[PBEsol] Al5GaN5P in P3m1 (remark: without LO-TO splitting): highest Γ-point phonon frequency = 783 cm^-1
[LDA] rock-salt CdSe, at 0.5 GPa (remark: without LO-TO splitting): highest Γ-point phonon frequency = 111 cm^-1 [lab value: CdSe (wurtzite, P63mc) at ambient pressure: zone-centre TO phonon 166 cm⁻¹ (A1 (E parallel to c))]
[r2SCAN] Ag4Au3 in Immm, uniaxial [010] strain of +3.6%, laterally clamped (remark: without LO-TO splitting): highest Γ-point phonon frequency = 133 cm^-1
[PET-MAD-S 1.6 (machine-learned potential)] Al5Hf in Cmmm (remark: without LO-TO splitting): highest Γ-point phonon frequency = 328 cm^-1
[HSE06] AgCoTi4 in P4/mmm (remark: doubtful: the run may have ended in a false, metastable or unconverged electronic or spin state; without LO-TO splitting): highest Γ-point phonon frequency = 310 cm^-1
[PET-MAD-S 1.6 (machine-learned potential)] Pd3CuW2 in Pmm2 (remark: without LO-TO splitting): highest Γ-point phonon frequency = 221 cm^-1
[r2SCAN] stannite SnCdCu2Se4 in I-42m, +3% [001] uniaxial strain (remark: without LO-TO splitting): highest Γ-point phonon frequency = 226 cm^-1
[PBEsol] 2H-NiBaO3, +3% (0001) biaxial strain, out-of-plane dimension fixed (remark: without LO-TO splitting): highest Γ-point phonon frequency = 625 cm^-1
[r2SCAN] RhTi2 in I4/mmm (remark: without LO-TO splitting): highest Γ-point phonon frequency = 352 cm^-1
[PBEsol] MoGe in P213 (remark: without LO-TO splitting): highest Γ-point phonon frequency = 307 cm^-1
[HSE06] Sn2CuNiCo in P3m1, with the lattice vectors of CoNiCuAl2 (remark: without LO-TO splitting): highest Γ-point phonon frequency = 366 cm^-1
[PBEsol] Zn3AuPd2 in P4/mmm (remark: without LO-TO splitting): highest Γ-point phonon frequency = 207 cm^-1
[PBEsol] Zn6Zr2Sc in P6/mmm (remark: without LO-TO splitting): highest Γ-point phonon frequency = 241 cm^-1
[HSE06] MnAuCsTe2 in Cmme (remark: not the ground state; without LO-TO splitting): highest Γ-point phonon frequency = 201 cm^-1
[PBEsol] NiTiSb in P4/nmm (remark: without LO-TO splitting): highest Γ-point phonon frequency = 256 cm^-1
[PBEsol] LuY5N6 in C2/m (remark: without LO-TO splitting): highest Γ-point phonon frequency = 563 cm^-1